According to r²SCAN, La2MgRh2 in Immm, orthorhombic has a La 5d PDOS per atom integrated over occupied states of 2.2, a centre of gravity of the occupied La 5d states with respect to the Fermi energy of -2.18 eV, a La 4f PDOS per atom integrated over occupied states of 0.2, a centre of gravity of the occupied La 4f states with respect to the Fermi energy of -1.85 eV, a Rh 4d PDOS per atom integrated over occupied states of 8.5 and a centre of gravity of the occupied Rh 4d states with respect to the Fermi energy of -2.27 eV.